First-principles data

With r2SCAN, we obtain for rhombohedral NbC<sub>6</sub> (space group R-3m, #166) (remark: the magnetic order is undecided) a net moment of 0.17 μB per atom.